First-principles data

formula & space group & case & theory & E_form [eV atom⁻¹] & measured \\
\hline
Nb2O3BrCl3 & Pna21 & spin polarisation off & r2SCAN & -2.1 & - \\
K4LiNb3O10 & Cm & - & r2SCAN & -2.5 & - \\
CaMgSn2P4 & I-4 & - & r2SCAN & -0.5 & - \\
Sr2NbO4 & P4/mmm & - & r2SCAN & -3.0 & - \\
Ba2YPaO6 & Fm-3m & - & r2SCAN+rVV10 & -3.7 & - \\
RbKPdO2 & Imm2 & - & r2SCAN & -1.1 & - \\
Zr3CdAl & Cmmm & - & r2SCAN & -0.3 & - \\
RhIrSn & Pnma & - & r2SCAN & -0.2 & - \\
BaMg3In & I4mm & - & r2SCAN & -0.2 & - \\
Y4S5 & I4/m & - & r2SCAN & -2.4 & - \\
Li3Pd4Pb & P4/mmm & - & r2SCAN & -0.4 & - \\
ErOBr & R-3m & - & r2SCAN+rVV10 & -3.3 & - \\
LuYIr2 & Fm-3m & - & PBE & -0.8 & - \\
SnBr2 & Pnma & - & rev-vdW-DF2 & -0.8 & formation enthalpy -266.1 kJ/mol (298 K) \\
TiGeO4 & Pmmm & - & r2SCAN & -2.6 & - \\
La3Ac3B2N7 & Cm & - & r2SCAN+rVV10 & -1.5 & - \\